| Crystal | Space group | Theory | Remark | Incompressibility [GPa] |
|---|---|---|---|---|
| Fe2 Ir5 | Immm | MACE-MPA-0 (machine-learned potential) | not the ground state | 313 |